DFT results

formula & case & theory & remark & result \\
\hline
substitutional Si at the Σ5(310)[001] symmetric tilt grain boundary in fcc Cu & one Si atom per 0.20 nm² of boundary, pulled along its normal at 0 K with the lateral lattice held, 40-site bicrystal 3.6 Å across at its narrowest with boundaries 12 Å apart, strain counted from the clean bicrystal's length, tension positive & r2SCAN meta-GGA & not fully relaxed & normal stress σ at a strain of 13.5% 10.5 GPa; normal stress σ at a strain of 15% 10.4 GPa \\
hcp Ru, (20-21)[1-210] symmetric tilt GB & pulled along its normal at 0 K with the lateral lattice held, 44-site bicrystal 2.7 Å across at its narrowest with boundaries 13 Å apart, 450 eV cutoff, strain counted from the clean bicrystal's length, tension positive & r2SCAN meta-GGA & - & normal stress σ at a strain of 13.5% 35.9 GPa; normal stress σ at a strain of 15% 35.9 GPa; normal stress σ at a strain of 18% 35.9 GPa \\
(0001) twin boundary in WC-type TaN & pulled along its normal at 0 K with the lateral lattice held, 16-site bicrystal 2.9 Å across at its narrowest with boundaries 11 Å apart, 520 eV cutoff, strain counted from the clean bicrystal's length, tension positive & r2SCAN meta-GGA & - & normal stress σ at a strain of 0% -0.2 GPa; normal stress σ at a strain of 3% 22.3 GPa; normal stress σ at a strain of 6% 41.5 GPa; normal stress σ at a strain of 9% 57.8 GPa; normal stress σ at a strain of 12% 71.4 GPa; normal stress σ at a strain of 15% 82.9 GPa \\
interstitial B at the Σ5 (310)[001] symmetric tilt grain boundary in CsCl-type NiAl & one B atom per 0.52 nm² of boundary, pulled along its normal at 0 K with the lateral lattice held, 112-site bicrystal 5.7 Å across at its narrowest with boundaries 13 Å apart, strain counted from the clean bicrystal's length, tension positive & GGA-PBEsol & - & normal stress σ at a strain of 0% -2.0 GPa; normal stress σ at a strain of 3% 4.7 GPa; normal stress σ at a strain of 6% 10.2 GPa; normal stress σ at a strain of 9% 14.7 GPa; normal stress σ at a strain of 12% 18.3 GPa; normal stress σ at a strain of 15% 20.9 GPa \\
interstitial O at the Σ5 (310)[001] symmetric tilt grain boundary in bcc Mo & one O atom per 0.31 nm² of boundary, pulled along its normal at 0 K with the lateral lattice held, 52-site bicrystal 5.2 Å across at its narrowest with boundaries 13 Å apart, strain counted from the clean bicrystal's length, tension positive & r2SCAN meta-GGA & a rearranged structure's, as it has already given way in part & normal stress σ at a strain of 12% 23.5 GPa; normal stress σ at a strain of 13.5% 25.1 GPa; normal stress σ at a strain of 14.25% 25.6 GPa; normal stress σ at a strain of 15% 20.5 GPa \\
(112)[1-10] symmetric tilt grain boundary in C11b MoSi2 & pulled along its normal at 0 K with the lateral lattice held, 42-site bicrystal 4.5 Å across at its narrowest with boundaries 14 Å apart, 450 eV cutoff, strain counted from the clean bicrystal's length, tension positive & GGA-PBEsol & - & normal stress σ at a strain of 0% 0.3 GPa; normal stress σ at a strain of 3% 11.1 GPa; normal stress σ at a strain of 6% 19.1 GPa; normal stress σ at a strain of 9% 24.2 GPa; normal stress σ at a strain of 12% 26.4 GPa; normal stress σ at a strain of 13.5% 27.0 GPa \\
Sigma 3 (111)[1-10] symmetric tilt GB in fcc gold & pulled along its normal at 0 K with the lateral lattice held, 12-site bicrystal 2.9 Å across at its narrowest with boundaries 14 Å apart, 450 eV cutoff, strain counted from the clean bicrystal's length, tension positive & r2SCAN meta-GGA & - & normal stress σ at a strain of 0% -0.5 GPa; normal stress σ at a strain of 3% 4.6 GPa; normal stress σ at a strain of 6% 8.1 GPa; normal stress σ at a strain of 9% 10.6 GPa \\
interstitial C at the Σ7 (321)[-111] symmetric tilt grain boundary in bcc W & one C atom per 0.38 nm² of boundary, pulled along its normal at 0 K with the lateral lattice held, 60-site bicrystal 5.5 Å across at its narrowest with boundaries 13 Å apart, strain counted from the clean bicrystal's length, tension positive & RPBE & a rearranged structure's, as it has already given way in part & normal stress σ at a strain of 12% 23.9 GPa; normal stress σ at a strain of 15% 26.3 GPa; normal stress σ at a strain of 16.5% 26.8 GPa; normal stress σ at a strain of 18% 23.2 GPa \\